Computed values

CsAuSeS in Pmc21 (2 + 2 superlattice) was studied in DFT-HSE06, where its average distance between Se and its 2 nearest neighbours equals 2.466 angstrom. Within DFT-HSE06, Cs₂AuCuTeSe in Cm (superlattice with 1/1 periodicity) is found to have an average distance between Se and its 2 nearest neighbours of 2.375 angstrom and an average distance between Te and its 2 nearest neighbours of 2.537 angstrom. ZrSnSe2S2 in C2 (1 + 1 superlattice) was studied in DFT-PBEsol, where its average distance between Se and its 2 nearest neighbours equals 2.542 angstrom and its average distance between S and its 2 nearest neighbours equals 2.415 angstrom.